Crystal; Case; Functional; Remark; Result
otherwise H-passivated Si(001)-(2×1) surface; band of the rock of GeH3 bonded to Ge (4 modes per cell) at the reacting site after the step Ge2H6(g) → GeH3* + GeH3* (at the two atoms of one dimer (bare Ge and bare Ge)), 2.4 nm² surface cell; r2SCAN+rVV10; the product may have lower forms; "position of the band's lowest-lying mode in the harmonic approximation 444 cm^-1; maximum harmonic wavenumber among the band's modes 462 cm^-1"
gaseous NbCp(CO)3; -; PW6B95-D3(BJ)//ωB97X-D3(BJ); -; ΔEST (triplet minus singlet) 19.2 kJ mol⁻¹
(0001) face of beta-Si3N4 carrying 6.0 NH2 and 6.0 NH groups per square nanometer; etch step (*N)2(*NH)SiCl + HF(g) + H2O(g) → (*N)2(*NH)SiF + HCl(g) + H2O(g) (HF replacing Cl, with H2O as the proton's relay), cell area 1.50 nm²; RPBE//r2SCAN+rVV10; not checked against measurements; "ΔE_ads of the co-adsorbed reactant pair (negative if favorable) -0.59 eV; energy of the separated products relative to the separated reactants -0.66 eV; ΔE_rxn from isolated reactants to adsorbed products (before desorption) -0.89 eV; E(both gaseous products desorbed) − E(both adsorbed) 0.23 eV"
adsorbate-free Cu(111); Hf atom (bonded to 2 Cl and 10 C) of intact adsorbed HfCp2Cl2, at a coverage of 1.14/nm²; r2SCAN ΔSCF on r2SCAN+rVV10 geometries; "not checked against measurements; less sure for a transition metal in a compound"; initial-state part of the Hf 4f7/2 shift (relative to Hf bonded to 2 Cl and 10 C in gaseous HfCp2Cl2, after adding the adsorbate-free surface's work function) 0.99 eV
oxygen-deficient Gd-doped rutile TiO2 (2 Ti-site Gd and 1 O vacancy in 12 f.u.); most stable arrangement identified, P1 cell fully relaxed at 0 GPa; HSE06 on r2SCAN+rVV10 geometries; "not checked against measurements; the rutile cell is partly reconstructed; the rutile cell can't hold a distortion that may lower it; 4f levels left out"; computed bandgap 3.73 eV
reaction of H3PO4 with the titanium silicate model compound Ti(OH)3-OSi(OH)3 to break the Ti–O bond under aqueous conditions; pathway with the entering group first bound to the metal, at 1 M etchant with 3 more explicit waters; PBE0-D3(BJ)/SMD//B3LYP-D4; "this method missed its lab check; includes the metal's uptake of water; the metal may hold too few waters; forms with a further bridge, which can be much lower, were left out"; ΔGPC relative to isolated reactants (T = 25 °C) -10.7 kJ mol⁻¹
a-HfO2 with a surface OH coverage of 6.7 per nm²; "tetrakis(dimethylamido)hafnium adsorbed on a full inhibitor layer of butylamine (bound by BuNH2 + OH* → C4H10N* + H2O; 4.2 per nm²), surface cell area 1.19 nm²"; optB88-vdW//r2SCAN+rVV10; "not checked against measurements; one patch of a glass that a learned potential made"; ΔE_ads for the molecularly adsorbed state (negative = stable) -1.02 eV
4H-SiC; Ni interstitial, spin state with total moment 1 μB for defect charge +1 and 0 μB for defect charge 0; DD-r2SCAN; "from an extrapolated curve; such barriers missed their lab check, and real ones can be far lower"; classical thermal barrier for hole capture from the 1D configuration-coordinate model, starting charge state 0 0.19 eV
aqueous half-reaction [MoOF(OH)2(H2O)2] + H⁺ + e⁻ ⇌ [MoF(OH)3(H2O)2]; -; PBE0-D3(BJ)/SMD//B3LYP-D4 with no outer waters; "the same calculation in ωB97M-V/SMD missed its lab check; the method's mean absolute error on like measurements is 0.38 V"; E° vs SHE -0.34 V
aqueous oxidation of the Si-H bond of Si(OSiH3)3-H (a cluster model of silicon's native oxide) by ClO⁻; multistep oxidation in 1 M etchant with 3 extra explicit solvent waters; ωB97M-V/SMD//B3LYP-D4; this method missed its lab check; "gas-phase electronic contribution to the activation free energy at 25 °C -55.0 kJ mol⁻¹; continuum solvation component of the Gibbs free energy barrier at 25 °C 50.6 kJ mol⁻¹; zero-point energy contribution to the Gibbs free energy of activation at 25 °C 9.2 kJ mol⁻¹; thermal enthalpy part of the Gibbs energy barrier at 25 °C -3.9 kJ mol⁻¹; ΔG‡ − ΔH‡ at 25 °C (entropic term, −TΔS‡) 69.9 kJ mol⁻¹"
a-Al2O3 with a surface OH coverage of 7.2 per nm²; "reaction O-H* + Mo(NtBu)2(NMe2)2 → O-Mo(NtBu)2(NMe2)* + HNMe2 (Mo(NtBu)2(NMe2)2 = bis(tert-butylimido)bis(dimethylamido)molybdenum) at a full inhibitor layer of bis(dimethylamino)dimethylsilane (bound by SiMe2(NMe2)2 + H* → SiC4H12N* + C2H7N; 1.8 per nm²), less one molecule per cell,, 1.11 nm² supercell, gas pressure 10 Pa"; transition-state theory on rev-vdW-DF2//r2SCAN+rVV10; "not checked against measurements; from a constrained structure, not a true saddle; one patch of a glass that a learned potential made; the slab has a lower form; the top may be a constrained point on the way into the layer; with estimated vibrations"; "lg(k_rev/s⁻¹), T = 250 °C 7.6; base-10 logarithm of the reactive sticking coefficient, 250 °C -6.1"
amorphous InGaZnO4 quenched at 3 K/ps; In atom (bonded to 6 O at 2.06 to 2.23 Å), undefected host, quenched structure no. 2; HSE06 on r2SCAN geometries; "such values missed their lab check, which had only other elements; a learned potential made the glass; the sign means little, as η is near 1"; ¹¹⁵In quadrupolar coupling constant C_Q -178 MHz
amorphous indium zinc oxide with an atomic In:Zn ratio of 2:1; "In atom (bonded to 6 O; 3.56 Å from the defect) at an O vacancy (charge 0; the missing O was bonded to 3 In; nearest metals In at 1.6 Å, In at 2.0 Å, In at 2.3 Å, In at 3.6 Å and In at 3.6 Å)"; HSE06 on r2SCAN geometries; "such values missed their lab check, which had only other elements; a learned potential made the glass; it may ionize in a larger cell"; ¹¹⁵In quadrupolar coupling constant C_Q -341 MHz
methyl-terminated amorphous SiO2 with residual OH (2.8 Si-CH3 and 1.4 OH per nm²), a model of SiOCH; "reaction O-[C10H23Si]* + Ru(EtCp)2 → O-Ru(EtCp)* + [C10H23Si]EtCp (Ru(EtCp)2 = bis(ethylcyclopentadienyl)ruthenium) at a full inhibitor layer of (dimethylamino)dimethyl(octyl)silane (bound by SiMe2(nOct)(NMe2) + H* → SiC10H23* + C2H7N; 0.7 per nm²), 1.45 nm² supercell, gas pressure 10 Pa"; transition-state theory on rev-vdW-DF2//r2SCAN+rVV10; "not checked against measurements; a higher saddle may lie on the way; from a constrained structure, not a true saddle; one patch of a glass that a learned potential made; the slab may have a lower form; with estimated vibrations"; "lg(r_net / s⁻¹) per site, competing pathways excluded, T = 150 °C -37.9; lg(r_net / s⁻¹) per site, competing pathways excluded, T = 250 °C -29.7; lg(r_net / s⁻¹) per site, competing pathways excluded, T = 350 °C -24.6"
Mn at the (10-13)[1-210] symmetric tilt grain boundary in hcp Ru; substituting for Ru, 4.5 solute atoms per nm²; r²SCAN; -; "minimum Mn-Ru distance 2.49 angstrom; minimum Mn-Mn internuclear distance 2.70 angstrom; manganese solute charge by Bader partitioning 0.66 e; expansion normal to the boundary relative to the clean boundary -0.03 angstrom; magnetic moment of the Mn impurity 3.32 μB"
aqueous cleavage of the Sn-O bond of Sn(CH3)(OH)2-OSn(OH)2CH3 (a cluster model of a tin-oxo resist) by OH⁻; 3 extra explicit H2O, [etchant] = 1 M, hydrolysis pathway; r2SCAN-D4/SMD//B3LYP-D4; "this method missed its lab check; no saddle was found, so a constrained structure stands in for it; includes the metal's uptake of water; the metal may hold too few waters; forms with a further bridge, which can be much lower, were left out"; activation free energy ΔG‡ for breaking the Sn-O bond at 25 °C (referenced to infinitely separated reactants) -30.5 kJ mol⁻¹
rearranged clean β-Ga2O3(010) + 20.4 H(ads) per nm²; reaction 1/2 H2(g) → H(surface), 1.37 nm² supercell; RPBE//r2SCAN+rVV10; "not checked against measurements; a rebuilt layer, which a real surface needn't reach"; "mean energy change of the reaction on going from zero to this coverage -0.07 eV; mean ΔE_rxn from 14.6 nm⁻² up to this coverage 0.26 eV"
Al0.75Sc0.25N with 6.25% cation-site Ge doping compensated by 2.08% cation-site vacancies in the layered-hexagonal (h-BN-type) phase, layers held planar; zero external stress, random alloy modelled by one Al32Sc12Ge3N48 SQS; HSE06 on r2SCAN+rVV10 geometries; not checked against measurements; "VBM position with the wurtzite VBM as zero, anion-aligned 0.42 eV; ΔEc relative to wurtzite (anion-aligned) -0.20 eV"
reaction Si2Cl6* → SiCl2SiCl3* + Cl* on Si-terminated CoSi2(111) precovered with 2.0 Co(Cp) per nm²; supercell area of 1.49 nm²; harmonic transition-state theory on rev-vdW-DF2; "this method missed its lab check on clean surfaces' barriers; the barrier may be too low, as DFT didn't follow the whole path"; "log10 kf(200 °C) in s⁻¹ 5.1; log10 kf(300 °C) in s⁻¹ 6.6; log10 kf(400 °C) in s⁻¹ 7.6; log₁₀(k_−1/s⁻¹), reverse step, per site with θ = 1 for each reacting adsorbate, T = 300 °C -6.7; log10 of the probability of reaction per impinging gas molecule at 300 °C, provided the layer does not block it -5.3"
pre-reactive complex in the gas-phase reaction of Si(CH3)3(OCH3) with HOSiH2OSiH2OH to give Si(CH3)3(OSiH2OSiH2OH) and CH3OH; "singlet; second reactant: a molecular model of a pair of neighbouring silanols; surface modeled: silica"; ωB97M-V//ωB97X-D3(BJ); not checked against measurements; H(298 K) − ΣH(free reactants, 298 K) -47.2 kJ mol⁻¹
the gas-phase dissociative ionization e⁻ + WCl2 → WCl + Cl⁺ + 2 e⁻; -; CCSD(T)//ωB97X-D3(BJ); "not checked against measurements; a ground state's spin is unsure"; thermochemical threshold Eth(0 K) 17.38 eV
CH2CH2OH adsorbed on Mo(110) precovered with 5.3 Br per nm²; 1.12 nm² cell; RPBE//rev-vdW-DF2; "the same calculation in rev-vdW-DF2 missed its lab check on clean surfaces; the layer rearranges into a higher form than its reference, and a lower one may exist"; "E_form (ref. CH4(g), H2O(g), H2(g)) 2.95 eV; ΔΔE_ads vs. clean surface (positive = weaker binding) 0.76 eV"
RhCl(CO)2 + CH3 → Rh(CO)2 + CH3Cl (abstraction, gas phase); -; CCSD(T)//ωB97X-D3(BJ); the same calculation in ωB97M-V missed its lab check on transition metals' reaction enthalpies; H(products) − H(reactants) at 298 K 30.7 kJ mol⁻¹
a-In–Ga–Zn–O with cation ratio In:Ga:Zn = 1:3:2; "O atom (bonded to 1 In and 3 Zn; 3.43 Å from the defect) at an O vacancy (charge 0; the missing O was bonded to 2 In and 1 Ga; nearest metals In at 1.6 Å, Ga at 1.9 Å, In at 2.0 Å, Ga at 3.2 Å and Ga at 3.2 Å)"; LAK on r2SCAN geometries; "such values missed their lab check; a learned potential made the glass"; C_Q(¹⁷O) -2.62 MHz